First-principles data

Ge, bismuth–boron complex (Bi_Ge–B_Ge), experimental lattice constants, q = 0, C_3v point group
functional: RPBE
⟨d(B–Ge)⟩ (defect B, 3 neighbors, 64-site cell, 1 k-point): 2.121 Å